orthorhombic SiAs$_2$ (space group Pbam, no. 55), Te incorporated on the As sublattice (Te$_{As}$), Wyckoff site 4h, x = 0.1, y = 0.61, z = 0.5; HSE06 (remark: further charges may be stable); (1+/0) thermodynamic transition level above the valence band edge 1.10 eV; (1+/0) thermodynamic transition level below the conduction band edge 0.39 eV
K$_5$AgO$_2$S (space group P4/mmm, no. 123), missing Ag atom (v$_{Ag}$), at the chemical potential limit most favorable to the defect; r2SCAN+rVV10 with HSE06 band edges; defect formation enthalpy with the Fermi energy at midgap 2.04 eV